| crystal | system | method | remark | result |
|---|---|---|---|---|
| gaseous Rh(hfac)(C2H4)2 | name: bis(ethylene)(hexafluoroacetylacetonato)rhodium | B2GP-PLYP-D3(BJ)//ωB97X-D3(BJ) | not checked against measurements | ionisation energy (vertical) 8.34 eV; adiabatic ionization energy (AIE) 8.14 eV; vertical electron affinity 1.02 eV; adiabatic EA 1.51 eV; vertical photodetachment energy of the anion 1.77 eV |
| gaseous PH2(SiH3) | name: (silyl)phosphine | ωB97M-V//ωB97X-D3(BJ) | not checked against measurements | ionisation energy (vertical) 9.88 eV; adiabatic ionization energy (AIE) 9.00 eV |
| gaseous GaMe2(StBu) | name: (tert-butanethiolato)dimethylgallium | B2GP-PLYP-D3(BJ)//ωB97X-D3(BJ) | not checked against measurements | ionisation energy (vertical) 8.60 eV; adiabatic ionization energy (AIE) 8.06 eV; adiabatic EA 0.14 eV; vertical photodetachment energy of the anion 1.19 eV |
| gaseous Rh(EtCp)(cod) | name: (1,5-cyclooctadiene)(ethylcyclopentadienyl)rhodium | ωB97M-V//ωB97X-D3(BJ) | not checked against measurements | ionisation energy (vertical) 6.88 eV; adiabatic ionization energy (AIE) 6.37 eV |
| gaseous SnMe3Et | name: ethyltrimethyltin | B2GP-PLYP-D3(BJ)//ωB97X-D3(BJ) | not checked against measurements | ionisation energy (vertical) 9.09 eV; adiabatic ionization energy (AIE) 8.09 eV |
| gaseous TiOBr | name: bromooxotitanium | B2GP-PLYP-D3(BJ)//ωB97X-D3(BJ) | not checked against measurements | ionisation energy (vertical) 8.19 eV; adiabatic ionization energy (AIE) 7.73 eV; vertical electron affinity 1.36 eV; adiabatic EA 1.49 eV; vertical photodetachment energy of the anion 1.54 eV |
| gaseous MoOCl(NH2) | name: amidochlorooxomolybdenum | r2SCAN-D4//ωB97X-D3(BJ) | not checked against measurements; a ground state's spin is unsure | ionisation energy (vertical) 8.19 eV; adiabatic ionization energy (AIE) 7.86 eV; vertical electron affinity 1.10 eV; adiabatic EA 1.35 eV |
| gaseous BCl(OH) | name: chloro(hydroxo)boron | ωB97M-V//ωB97X-D3(BJ) | not checked against measurements | ionisation energy (vertical) 8.56 eV; adiabatic ionization energy (AIE) 6.92 eV; vertical electron affinity 0.54 eV; EA_ad (anion is a loosely bound fragment complex) 2.08 eV; vertical detachment energy of the anion (weakly bound fragments) 4.77 eV |
| gaseous MoF2Cl2 | name: dichlorodifluoromolybdenum | CCSD(T)//ωB97X-D3(BJ) | not checked against measurements | ionisation energy (vertical) 9.30 eV; adiabatic ionization energy (AIE) 9.06 eV; vertical electron affinity 1.52 eV; adiabatic EA 2.66 eV; vertical photodetachment energy of the anion 3.71 eV |
| gaseous Sc(NH2)2 | name: diamidoscandium | PBE0-D3(BJ)//ωB97X-D3(BJ) | not checked against measurements | ionisation energy (vertical) 5.85 eV; adiabatic ionization energy (AIE) 5.74 eV; vertical electron affinity 0.49 eV; adiabatic EA 0.55 eV; vertical photodetachment energy of the anion 0.54 eV |
| gaseous Rh(allyl) | name: (allyl)rhodium | B2GP-PLYP-D3(BJ)//ωB97X-D3(BJ) | not checked against measurements | ionisation energy (vertical) 7.14 eV; adiabatic ionization energy (AIE) 7.13 eV; vertical electron affinity 0.20 eV |
| gaseous SbH3 | name: antimony trihydride | PBE0-D3(BJ)//ωB97X-D3(BJ) | not checked against measurements | ionisation energy (vertical) 9.82 eV; adiabatic ionization energy (AIE) 9.27 eV |